[rev-vdW-DF2] Sb4Te2S (space group R-3m, #166): mass density = 6.08 g/cm^3, E_compound − E_competing phases = 8 meV/atom, total DOS at the Fermi energy = 0.02 per eV per atom
[HSE06] NaMo2SbO8 (space group C2): calculated band gap = 3.4 eV
[r²SCAN] Ag2PbSiS4 (space group Ama2, #40): mean atomic volume = 22 Å³/atom
[r2SCAN+rVV10] YTl3O (space group P4/nmm, #129): maximum directional plasma frequency ωp,max = 5.58 eV, ħω_p,max − ħω_p,min = 4.19 eV